Simulation summary

When a (11-1)-oriented Zr4ScLi2Se8 surface (space group C2/m) is calculated with r²SCAN, the surface energy is 0.47 J/m².